Calculated properties

Crystal	Space group	Functional	Bulk modulus [GPa]	measured
Ag2Al6AsP3S4	P2/m	r2SCAN	74	-
Sc17RuMo2SbO36	P1	r2SCAN	183	-
CuInNiPd	#47	r2SCAN	157	-
As₃O₁₂Pb₄Rb	#173	r2SCAN+rVV10	44	-
B₃GaHf₃Pb₂	#150	PBEsol	122	-
N₉SrY₂Zr₆	#162	r2SCAN	217	-
BrSbSe	#11	r2SCAN+D4	17	-
Co₆LiNi₄	#164	r2SCAN	176	-
AgNb₃	#223	r2SCAN	173	-
Ho2Pt	Pnma	r2SCAN	79	-
B₁₄Si₃Ta₁₁TiW	#59	PBEsol	286	-
FeZr4Ru3Te4	Pm	r2SCAN+rVV10	157	-
K₃Mo₄O₁₂	#148	r2SCAN+U	26	-
RhGaAl2	P63/mmc	r2SCAN	146	-
Ba5In3HfTa3O18	P1	r2SCAN	164	-
F₂₄Ga₄Li₆PbZn	#149	r2SCAN+rVV10	88	-
AuCa₂Pd	#123	r2SCAN	58	-
Li2Mo3Se4	R-3	r2SCAN	60	-
cubic HfO₇V₂	#205	r2SCAN+U	78	-
β-GaS	-	r2SCAN+rVV10	35	bulk modulus = 37 GPa
B₆FeV	#31	r2SCAN	281	-
NdCuCl4	I41/a	r2SCAN+rVV10	59	-
AuHf₂O₁₂P₃	#5	r2SCAN	112	-
Ba₇Fe₃GeKS₁₆	#6	r2SCAN+rVV10	40	-
Nb5Sb4	I4/m	r2SCAN	100	-
Nd(NH₂SO₃)₃·2H₂O	#2	r2SCAN+D4	27	-
GaLiMg₂Te₄	#82	r2SCAN+rVV10	35	-
Cu₂NbNi₅Te₂	#139	r2SCAN	129	-
La2NiTiO6	P21/c	r2SCAN	169	-
RhSe₂	#62	r2SCAN	102	-
BiSc3Ge12Se18	R-3	r2SCAN+rVV10	43	-
Al₃N₆Y₈	#164	r2SCAN	126	-